DFT results

amorphous HfO2 with 6.7 F per nm², surface Hf atom (bonded to 6 O, and to F of the adsorbate; 4.0 Å below the adsorbate-free surface's top heavy atom) beside reacted ClF3 (split into ClF2 (on Hf) and F (on Hf)), coverage 0.84 per nm² | r²SCAN ΔSCF on r²SCAN+rVV10 geometries (remark: its lab check passed, but had no case like this; one small patch, and a learned potential made the glass; the surface is metastable, as it has a lower form; its calibration, in a metal, may not carry over; other products may be lower; less sure for a transition metal in a compound) | Hf 4f7/2 binding energy (referenced to the vacuum level of the adsorbate-free surface, calibrated to one measured line): 21.89 eV